Calculated properties

loss of Cl⁺ from gas-phase NbO2Cl⁺ leaving neutral NbO2
functional: ωB97M-V//ωB97X-D3(BJ)
remark: not checked against measurements
dissociation energy at 0 K: 7.05 eV

gas-phase dissociation MoCl5(NHMe2)⁺ → MoCl5 + HNMe2⁺
functional: ωB97M-V//ωB97X-D3(BJ)
remark: not checked against measurements; far from the other functionals; a ground state's spin is unsure
dissociation energy at 0 K: 0.49 eV

gas-phase dissociation Mo(NtBu)(NH2)⁻ → Mo(NtBu) + NH2⁻
functional: ωB97M-V//ωB97X-D3(BJ)
remark: not checked against measurements; a ground state's spin is unsure
dissociation energy at 0 K: 4.20 eV

gas-phase dissociation Si(NMe2)3(OMe)⁺ → Si(NMe2)3 + OCH3⁺ (rearranged)
functional: ωB97M-V//ωB97X-D3(BJ)
remark: not checked against measurements
dissociation energy at 0 K: 5.10 eV

the gas-phase dissociation ZrCp(NH2)2⁺ → Zr(NH2)2⁺ + Cp
functional: ωB97M-V//ωB97X-D3(BJ)
remark: not checked against measurements
dissociation energy at 0 K: 4.98 eV

gas-phase dissociation SiH3CH2SiH2Me⁺ → SiH3CHSiH2CH3⁺ (rearranged) + H, parent molecule: 1,3-disilabutane
functional: ωB97M-V//ωB97X-D3(BJ)
remark: not checked against measurements
dissociation energy at 0 K: 0.47 eV

gas-phase dissociation SiF3(NMe2)⁺ → SiF3 + NMe2⁺
functional: ωB97M-V//ωB97X-D3(BJ)
remark: not checked against measurements; a ground state's spin is unsure; the ion is taken intact, though it has a lower isomer
dissociation energy at 0 K: 4.46 eV

gas-phase dissociation GeH(NMe2)⁺ → Ge(NMe2) + H⁺
functional: ωB97M-V//ωB97X-D3(BJ)
remark: not checked against measurements
dissociation energy at 0 K: 8.06 eV

Fe(C4H6)(CO)2⁻(g) → Fe(C4H6)(CO)⁻(g) + CO(g), ligand: butadiene
functional: ωB97M-V//ωB97X-D3(BJ)
remark: not checked against measurements
dissociation energy at 0 K: 1.75 eV

unimolecular decomposition of the free AlCl2(OH2) cation to Cl + AlCl(OH2)⁺
functional: ωB97M-V//ωB97X-D3(BJ)
remark: not checked against measurements
dissociation energy at 0 K: 4.85 eV

the gas-phase dissociation In(OiPr)2⁺ → In(OiPr) + OiPr⁺ (rearranged)
functional: ωB97M-V//ωB97X-D3(BJ)
remark: not checked against measurements; the ion is at best metastable
dissociation energy at 0 K: -0.09 eV

gas-phase dissociation HfCp2Cl2⁺ → HfCp2Cl + Cl⁺
functional: ωB97M-V//ωB97X-D3(BJ)
remark: not checked against measurements
dissociation energy at 0 K: 9.22 eV

the gas-phase dissociation nPrNH2⁺ → nPr + NH2⁺, parent molecule: propylamine
functional: ωB97M-V//ωB97X-D3(BJ)
remark: not checked against measurements
dissociation energy at 0 K: 6.08 eV

the gas-phase dissociation HfI(NMe2)3⁻ → HfI(NMe2)2 + NMe2⁻
functional: ωB97M-V//ωB97X-D3(BJ)
remark: not checked against measurements; the ion is at best metastable; a dipole-bound anion wouldn't show in this basis
dissociation energy at 0 K: 3.61 eV

dissociation of Ru(C4H6)(CO)3⁺ into Ru(C4H6)(CO)2 and CO⁺ in the gas phase, ligand: butadiene
functional: ωB97M-V//ωB97X-D3(BJ)
remark: not checked against measurements
dissociation energy at 0 K: 8.29 eV

gas-phase dissociation CH3CO⁻ → CMe⁻ + O, parent molecule: acetyl radical
functional: ωB97M-V//ωB97X-D3(BJ)
remark: not checked against measurements
dissociation energy at 0 K: 7.73 eV

gas-phase dissociation Mo(iPr)Cl5⁺ (rearranged) → Mo(iPr)Cl4 + Cl⁺
functional: ωB97M-V//ωB97X-D3(BJ)
remark: not checked against measurements
dissociation energy at 0 K: 7.78 eV

gas-phase fragmentation In(SH)⁺ → SH⁺ + In
functional: ωB97M-V//ωB97X-D3(BJ)
remark: not checked against measurements
dissociation energy at 0 K: 5.05 eV

SiHCl⁻ formation by gas-phase elimination of atomic I from SiHClI⁻
functional: ωB97M-V//ωB97X-D3(BJ)
remark: not checked against measurements
dissociation energy at 0 K: 3.34 eV

SbH(SH)⁻ formation by gas-phase elimination of atomic H from SbH2(SH)⁻
functional: ωB97M-V//ωB97X-D3(BJ)
remark: not checked against measurements
dissociation energy at 0 K: 1.62 eV

the gas-phase dissociation SiMe3(acac)⁺ (in loosely held pieces) → SiMe2(acac) + CH3⁺, acac: acetylacetonato
functional: ωB97M-V//ωB97X-D3(BJ)
remark: not checked against measurements
dissociation energy at 0 K: 4.41 eV

loss of I⁺ from gas-phase SiCl2BrI⁺ leaving neutral SiCl2Br
functional: ωB97M-V//ωB97X-D3(BJ)
remark: not checked against measurements
dissociation energy at 0 K: 3.58 eV

loss of Br⁺ from gas-phase RuBr2(CO)2⁺ leaving neutral RuBr(CO)2
functional: ωB97M-V//ωB97X-D3(BJ)
remark: not checked against measurements; a ground state's spin is unsure
dissociation energy at 0 K: 4.95 eV

unimolecular decomposition C3F6⁻ → F⁻ + CF2CFCF2 in vacuum, parent molecule: hexafluoropropene
functional: ωB97M-V//ωB97X-D3(BJ)
remark: not checked against measurements
dissociation energy at 0 K: 1.99 eV

gas-phase dissociation In(NHMe)⁻ → In + NHMe⁻
functional: ωB97M-V//ωB97X-D3(BJ)
remark: not checked against measurements; more diffuse functions might bind the anion more
dissociation energy at 0 K: 2.34 eV

gas-phase dissociation AsH2(NHMe)⁺ → AsH2⁺ + NHMe
functional: ωB97M-V//ωB97X-D3(BJ)
remark: not checked against measurements
dissociation energy at 0 K: 3.57 eV

gas-phase dissociation ZnEt2(OMe2)⁺ → ZnEt(OMe2)⁺ + C2H5
functional: ωB97M-V//ωB97X-D3(BJ)
remark: not checked against measurements
dissociation energy at 0 K: 0.65 eV

Mn(CO)⁻ formation by gas-phase elimination of atomic Cl from MnCl(CO)⁻
functional: ωB97M-V//ωB97X-D3(BJ)
remark: not checked against measurements; spin-contaminated; the ion may have a lower form
dissociation energy at 0 K: 4.86 eV

the gas-phase dissociation SiCl2(NH2)2⁻ → SiCl2(NH2)⁻ + NH2
functional: ωB97M-V//ωB97X-D3(BJ)
remark: not checked against measurements; the ion is at best metastable
dissociation energy at 0 K: 2.26 eV

gas-phase dissociation Zr(NH2)2(NMe2)⁻ → Zr(NH2)(NMe2) + NH2⁻
functional: ωB97M-V//ωB97X-D3(BJ)
remark: not checked against measurements; a ground state's spin is unsure; spin-contaminated
dissociation energy at 0 K: 3.91 eV

unimolecular decomposition of the free HfCl4(PH3) cation to Cl + HfCl3(PH3)⁺
functional: ωB97M-V//ωB97X-D3(BJ)
remark: not checked against measurements
dissociation energy at 0 K: 1.50 eV

unimolecular decomposition AlH2I⁻ → H⁻ + AlHI in vacuum
functional: ωB97M-V//ωB97X-D3(BJ)
remark: not checked against measurements
dissociation energy at 0 K: 3.55 eV